Cu2Mn2Ga2Se5S (P1) was studied in GGA-PBEsol (remark: not the ground state), where its net moment equals 0.83 μB/atom.

Y4ScSb5(100) (I4/m) (thickness t = 9.6 Å) was studied in r²SCAN, where its mean distance to the nearest neighbour equals 2.961 Å, its distance between the film's outermost nuclei equals 9.120 Å and its shortest distance between two atoms equals 2.805 Å.

Bismuth replacing silicon (5-fold site) in CaCu4Si3 (P4/mmm) (1 out of 12) was studied in r2SCAN+SOC (remark: doubtful: it includes the strain energy of another functional's geometry), where its substitution energy equals 0.71 eV.

Selenium replacing tellurium (3-fold site) in Rh5Te8 (P-3m1) (1 out of 16) was studied in HLE17, where its density of states within about 0.4 eV of the Fermi level equals 0.578 states/eV per atom.

Within GGA-PBEsol, Nb3Pd2Al3 (P-62m) is found to have a computed band gap of 0.00 eV.

Cs3KV4N8 (P-4m2) was studied in DD-PBE0 (remark: doubtful: differences from other cells or methods may come from unequal k-meshes, smearings or other settings), where its computed band gap equals 0.83 eV.

SrPb2B3P3O15 (C2) was studied in TM (remark: doubtful: it includes the strain energy of another functional's geometry), where its energy of mixing from PbBPO5 and SrBPO5 in the P3221 structure equals 0.074 meV/atom.

A sheet of Sn2S3Te (Pmc21) (1-layer) was studied in rVV10 (remark: doubtful), where its work function equals 5.71 eV.

Within GGA-PBEsol, zinc replacing nickel (12-fold site) in Ni7As2Te (I4/mmm) (Zn doping level: 7.14%) is found to have a density of states within about 0.4 eV of the Fermi level of 0.730 states/eV per atom.

Within r²SCAN, Ga3Al2P5(100) (C2) (thickness t = 12.9 Å) is found to have a surface energy of 1.49 J/m2.

Within r2SCAN+SOC, LaAg2Zn(11-20) (R-3m) (thickness t = 6.9 Å) (remark: doubtful: it includes the strain energy of another functional's geometry) is found to have a surface energy of 0.97 J/m2.

Rh2Pt3 (I4/mmm) was studied in r2SCAN+SOC (remark: doubtful: it includes the strain energy of another functional's geometry), where its energy of formation equals -0.02 eV/atom.